Q: What does HSE06 ΔSCF on r²SCAN+rVV10 geometries give for a surface Ga atom (bonded to 3 O, and to Cl of the adsorbate; level with the adsorbate-free surface's top heavy atom) beside intact adsorbed MoO2Cl2 on clean (010) surface of β-Ga2O3 (at a coverage of 0.73/nm²) (remark: its lab check passed, but had no case like this; the surface is metastable, as it has a lower form; its calibration, in a metal, may not carry over; at best metastable, as a reacted form is lower)?
A: The Ga 2p3/2 binding energy (referenced to the vacuum level of the adsorbate-free surface, calibrated to one measured line) is 1123.29 eV.

Task: estimate the r²SCAN ΔSCF on r²SCAN+rVV10 geometries result for a surface Ga atom (bonded to 3 N, and to Br of the adsorbate; 0.2 Å below the adsorbate-free surface's top heavy atom) beside intact adsorbed HBr on clean GaN(10-10) (at a coverage of 1.01/nm²) (remark: its lab check passed, but had no case like this; its calibration, in a metal, may not carry over; at best metastable, as a reacted form is lower).
Answer: Ga 2p3/2 binding energy (referenced to the vacuum level of the adsorbate-free surface, calibrated to one measured line) 1122.15 eV

Q: What does PBEsol ΔSCF on r²SCAN+rVV10 geometries give for a surface Ga atom (bonded to 3 As, and to O of the adsorbate; 0.3 Å below the adsorbate-free surface's top heavy atom) beside the adsorbed product of the step MeOH → OMe* + H* (MeOH dissociates at a bond to H) on clean GaAs(110) (at a coverage of 0.74/nm²) (remark: its lab check passed, but had no case like this; its calibration, in a metal, may not carry over; the product may have lower forms)?
A: The Ga 2p3/2 binding energy (referenced to the vacuum level of the adsorbate-free surface, calibrated to one measured line) is 1121.46 eV.